DFT results

layered LiNbO$_{2}$, Sb$_{\mathrm{Li}}$ center, 1 in every 8 substituted by MACE-MPA-0 (machine-learned potential) -> substitution energy 6.01 eV